r²SCAN ΔSCF run on amorphous Ga-Zn oxide (Ga:Zn = 5:1), Ga atom (with a share of the trapped electrons; neighbours O at 1.92, 1.95 and 1.96 Å; nearest metal Zn at 2.43 Å; 3.13 Å from the defect) at interstitial H (charge -1; as a hydroxyl; nearest metals Ga at 2.3 Å, Ga at 2.4 Å, Ga at 2.6 Å, Zn at 2.7 Å and Ga at 3.1 Å) (remark: not checked against measurements; a learned potential made the glass; metals trap two of the electrons; without the cell's charged background, about 0.2 eV higher per unit of positive charge) finished: gallium 2p core-level binding energy minus its mean value in the film without defects = -0.57 eV